First-principles data

H/Ru(0001) (1 ML, fcc hollow), surface Ru atom (bonded to 3 H and 9 Ru, and to C of the adsorbate; 0.3 Å above the adsorbate-free surface's top heavy atom) beside intact adsorbed CF3, 0.99 nm⁻² coverage by r2SCAN on r2SCAN+rVV10 geometries (remark: at best metastable, as a reacted form is lower) => ground-state QTAIM charge of Ru 0.31 e, atoms-in-molecules (AIM) charge on Ru with the core vacancy present and its charge counted -0.03 e
Si(110) slab with every first-layer Si singly terminated by H, Ru atom (bonded to 4 O) of intact adsorbed RuO4, 0.80 nm⁻² coverage by r2SCAN on r2SCAN+rVV10 geometries (remark: at best metastable, as a reacted form is lower; a bond of the surface opens; less sure, as electrons probably drifted into a level that the hole pulls down) => atoms-in-molecules (AIM) charge on Ru with the core vacancy present and its charge counted 1.45 e, core-hole-induced increase in the adsorbate's Bader electron count (overestimates CT) 0.82